Computed values

With DFT-HSE06, we obtain for Bi$_{8}$W$_{7}$S$_{14}$ (space group P3) (remark: without spin-orbit coupling) a computed E$_{g}$ of 0.40 eV. With DFT-HSE06, we obtain for BePt$_{4}$S$_{5}$ (space group I$\bar{4}$m2) a computed E$_{g}$ of 1.75 eV. Calculations on Cs$_{3}$Fe$_{2}$AuAl$_{2}$H$_{12}$ (space group P$\bar{1}$) with DFT-HSE06 yield a computed E$_{g}$ of 3.13 eV. With DD-RSH-CAM with spin-orbit coupling, we obtain for Cs$_{2}$ZnTiO$_{4}$ (space group I$\bar{4}$) a computed E$_{g}$ of 7.39 eV. With DFT-HSE06, we obtain for Rb4B6Sb11 (space group F23) a computed E$_{g}$ of 1.03 eV. With DFT-HSE06, we obtain for B$_{3}$AsSe$_{2}$ (space group R3m) a computed E$_{g}$ of 1.89 eV. Calculations on HfTaONSe2 (space group P21) with G0W0 with spin-orbit coupling yield a computed E$_{g}$ of 2.24 eV. With DFT-HSE06, we obtain for Bi$_{2}$GaAsTe$_{6}$ (space group R3) a computed E$_{g}$ of 0.89 eV.